Calculated properties

formula	case	theory	remark	result
baddeleyite-type hafnium oxide	complex formed by Hf-site Zr and Hf-site La (ZrHf–LaHf), total spin moment of 3 μB in the +2 charge state and 2 μB in the +1 charge state	DD-r2SCAN	such values missed their lab check	vertical transition energy for radiative electron capture, initial charge state +2 4.48 eV
wurtzite gallium nitride	complex formed by a vacancy on the N sublattice and Ga-site Zn (VN–ZnGa), total spin moment of 1 μB in the +1 charge state and 0 μB in the 0 charge state	HISS	one charge is never the lowest (negative U); such values missed their lab check	reorganization energy in charge state +1, from the optimized geometry of charge state 0 0.98 eV; HR factor, q = +1, starting at the q = 0 geometry 39; ħω_eff, charge state q = +1, along the +1/0 configuration coordinate 22 meV; reorganization energy in charge state 0, from the optimized geometry of charge state +1 1.04 eV; HR factor, q = 0, starting at the q = +1 geometry 38; ħω_eff, charge state q = 0, along the +1/0 configuration coordinate 25 meV